DFT results

## PbCdSn2Te4(010) slab (C2/m), d_slab = 6.6 Å
r2SCAN results
electron affinity: 4.36 eV

## Rb2In2SeS3 (Pm)
SevenNet-l3i5 (machine-learned potential) results
transverse speed of sound in a polycrystal: 1.955 km/s
elastic Debye temperature: 217.0 K

## ordered Mg0.5Hg0.5Se (Pmn21), iodine atom occupying a selenium lattice site (I(Se)) (next to 1 Hg and 3 Mg), site fraction 1/16
BLYP results
theoretical widest gap near the Fermi level: 0.403 eV
theoretical gap between filled and empty levels: 0.000 eV

## LaPtAs (P-6m2)
N12 results
density of states within about 0.2 eV of the Fermi level: 0.371 states/eV per atom
mean Fermi velocity: 3.409 10⁵ m/s

## C15 TiCo2 (Fd-3m), Ta substituting for Co, 1 in 16
r2SCAN+rVV10 results
density of states within about 0.4 eV of the Fermi level: 1.284 states/eV per atom

## L21 TaCo2Al, manganese atom occupying a tantalum lattice site (Mn(Ta)), site fraction 1/8
PBEsol+DMFT results
largest lasting moment of a d shell in the paramagnet: 3.584 μB
largest instantaneous moment of a d shell: 3.733 μB

## TaCo7 (Fm-3m), neutral cobalt-on-tantalum antisite defect (Co(Ta)), Ta-rich limit, 32-atom supercell
PBEsol results
defect formation energy: 0.59 eV

## SrScPd2Al (I-4m2)
r2SCAN results
density of states within about 0.2 eV of the Fermi level: 0.641 states/eV per atom

## MoIr2Co (I4/mmm), neutral iridium-on-molybdenum antisite defect (Ir(Mo)), simulation box of 32 atoms
r2SCAN results
mean outward shift of the defect site's first shell of neighbours: -0.001 Å
largest shift of a host atom: 0.016 Å

## MnAl(101) slab (I41/amd), d_slab = 13.2 Å
MS1 results
remark: doubtful: it includes the strain energy of another functional's geometry
surface energy: 2.17 J/m²

## CuNiP (F-43m), zinc atom occupying a nickel lattice site (Zn(Ni)), site fraction 1/8
PBEsol results
substitution energy: 0.70 eV

## A15 Nb3Ge, nickel atom occupying a niobium lattice site (Ni(Nb)), site fraction 1/24
WC results
remark: doubtful: it includes the strain energy of another functional's geometry
substitution energy: -0.08 eV

## Cd3ZnSSe3 (Amm2), copper atom occupying a zinc lattice site (Cu(Zn)), site fraction 1/4
BEEF-vdW results
remark: doubtful: it includes the strain energy of another functional's geometry
substitution energy: 1.68 eV

## CuFeSb (P4/nmm)
PET-OMat-S (machine-learned potential) results
energy of formation: 0.04 eV per atom

## Rb2AgNbS4, (010) thin film, around 14 angstroms thick, outermost sulfur swapped out for oxygen
PBEsol results
ionization potential: 4.44 eV

## TaMoS2Se2 (P3m1)
PBEsol+DMFT results
largest lasting moment of a d shell in the paramagnet: 0.000 μB
largest instantaneous moment of a d shell: 1.759 μB

## DyTi2In4 (I4/mmm)
PBEsol+DMFT results
largest lasting moment of a d shell in the paramagnet: 0.360 μB
largest instantaneous moment of a d shell: 1.710 μB
mass enhancement of the quasiparticles: 1.257

## Fe7Ni2 (P-3m1)
PBEsol results
lattice constant a: 3.982 Å
lattice constant c: 7.286 Å

## PtPdNi2 (Cm), neutral Pt vacancy, 36-atom cell
r2SCAN+rVV10 results
density of states within about 0.4 eV of the Fermi level: 0.943 states/eV per atom
spin polarisation near the Fermi level: -61.79 %
net spin moment of the cell: 21.22 μB
largest spin moment on one atom: 1.038 μB

## RuIr4 (I4/m)
PBEsol results
volume: 13.9 Å³ per atom

## MgTaPd6 (P4/mmm), Mn substituting for Mg, 1 in 4
r2SCAN+rVV10 results
density of states within about 0.4 eV of the Fermi level: 0.473 states/eV per atom
spin polarisation near the Fermi level: 3.00 %
net spin moment of the cell: 4.438 μB
largest spin moment on one atom: 4.328 μB

## Ta2Nb5 (C2/m), molybdenum atom occupying a niobium lattice site (Mo(Nb)) (next to 9 Nb and 5 Ta), site fraction 1/20
r2SCAN results
density of states within about 0.4 eV of the Fermi level: 1.267 states/eV per atom

## HfAl2Ga (F222)
HSE06 results
density of states within about 0.4 eV of the Fermi level: 0.244 states/eV per atom

## CaPdAgSi2, (100) thin film, thickness t ≈ 10 Å
TM results
density of states within about 0.2 eV of the Fermi level: 0.514 states/eV per atom